Calculated properties

Within PBEsol, orthorhombic LaSi (space group Cmcm, no. 63) is found to have a formation energy per atom of -0.77 eV/atom. In experiments on LaSi (Pnma), the formation enthalpy is -130 kJ/mol, or -0.65 eV/atom (298 K).
Within r²SCAN+rVV10, rhombohedral Y2Zr4C5ClF (space group R3m, no. 160) is found to have a formation energy per atom of -1.46 eV/atom.
Within r2SCAN, tetragonal LaHf2Ir2 (space group I4/mmm, no. 139) is found to have a formation energy per atom of -0.90 eV/atom.
Within HSE06, CdPtO3 (space group R-3) is found to have a formation energy per atom of -0.74 eV/atom.
Within vdW-DF-cx, rhombohedral Ba2Cu (space group R3m, no. 160) is found to have a formation energy per atom of 0.10 eV/atom.
hexagonal Au4Bi2Sb3 (space group P63/mmc, no. 194) was studied in r²SCAN+D4, where its formation energy per atom equals 0.01 eV/atom.
Within r2SCAN, triclinic Sr4CdSn11O16 (space group P1, no. 1) is found to have a formation energy per atom of -1.80 eV/atom.
Within HSE06, hexagonal Ge2SeS (space group P-6, no. 174) is found to have a formation energy per atom of -0.22 eV/atom.
cubic Sr8O (space group Fm-3m, no. 225) was studied in r2SCAN, where its formation energy per atom equals -0.55 eV/atom.
Within r²SCAN+U+rVV10, spinel Ni2GeO4 is found to have a formation energy per atom of -1.58 eV/atom.
Within r2SCAN, orthorhombic BaHfSeS2 (space group Pnma, no. 62) is found to have a formation energy per atom of -2.06 eV/atom.
rhombohedral W19S36 (space group R3, no. 146) was studied in r²SCAN+rVV10, where its formation energy per atom equals -0.84 eV/atom.
orthorhombic Y3TaN4 (space group Cmmm, no. 65) was studied in r2SCAN, where its formation energy per atom equals -1.74 eV/atom.
Within r²SCAN+rVV10, orthorhombic Rb3OCl (space group Pnma, no. 62) (no spin) is found to have a formation energy per atom of -1.60 eV/atom.
cubic Sc3Se3S (space group I4132, no. 214) was studied in r2SCAN, where its formation energy per atom equals -2.00 eV/atom.
monoclinic K19BaO(CN2)8F3 (space group Cm, no. 8) was studied in r²SCAN+rVV10, where its formation energy per atom equals -0.99 eV/atom.
Within r²SCAN+rVV10, Mg2SnSiP4 (space group P1) is found to have a formation energy per atom of -0.46 eV/atom.
Within r2SCAN, LaCoSi2 (space group Cmcm) is found to have a formation energy per atom of -0.68 eV/atom.
rhombohedral W2Be17 (space group R-3m, no. 166) was studied in r²SCAN+rVV10, where its formation energy per atom equals -0.10 eV/atom.
monoclinic BaS2 (space group C2/c, no. 15) was studied in r²SCAN+rVV10, where its formation energy per atom equals -1.69 eV/atom.
Within r2SCAN, tetragonal Ni17CuSn4TeSe3 (space group P4mm, no. 99) is found to have a formation energy per atom of -0.17 eV/atom.
Hf2ZrNi2 (space group C2/m) was studied in r2SCAN, where its formation energy per atom equals -0.36 eV/atom.
Within HSE06, MgNiIr5CdB2 (space group Cmmm) is found to have a formation energy per atom of -0.36 eV/atom.
Within r²SCAN+rVV10, rhombohedral AgBi2Te4 (space group R-3m, no. 166) is found to have a formation energy per atom of -0.17 eV/atom.